{"compound": "Hg2As3Br", "space_group": "C2/c", "system": "H_i defect, under the most favorable growth conditions for the defect", "method": "r2SCAN+rVV10 with HSE06 band edges", "defect formation enthalpy with the Fermi energy at midgap [eV]": 1.20}
{"compound": "delafossite copper(I) aluminate", "space_group": "R-3m", "system": "V_Cu defect, under the most favorable growth conditions for the defect", "method": "r2SCAN with HSE06 band edges", "defect formation enthalpy with the Fermi energy at midgap [eV]": 0.23}
{"compound": "Na4CdU3N8", "space_group": "R-3m", "system": "Cd on U's site, in equilibrium with the phases into which the crystal would decompose", "method": "r2SCAN with HSE06 band edges", "remark": "further charges may be stable", "defect formation enthalpy with the Fermi energy at midgap [eV]": 3.41}
{"compound": "Cd3SeS2", "space_group": "Fdd2", "system": "Se vacancy, in the growth that favours it most", "method": "r2SCAN+rVV10 with HSE06 band edges", "remark": "further charges may be stable", "defect formation enthalpy with the Fermi energy at midgap [eV]": 1.18}